Simulation summary

* AgBiCl4, sheet: HSEsol E_vac − E_VBM 7.28 eV
* Co1 Ru1 (P4/mmm, No. 123): DFT-PBEsol elastic stiffness c12 140.0 GPa, elastic stiffness c13 224.5 GPa, elastic stiffness c33 468.2 GPa, elastic stiffness c44 235.1 GPa, maximum spin magnetic moment on a single atom 0.371 μB, Poisson's ratio from the Hill-averaged bulk and shear moduli 0.254
* Hf1 S4 Zr1 (P3̄m1, No. 164): DFT (LDA) average electron effective mass 0.55 m_e
* Cd1 Ge1 In2 O6 (P6̄m2, No. 187): MACE-MPA-0 (machine-learned potential) volume 13.8 Å^3/atom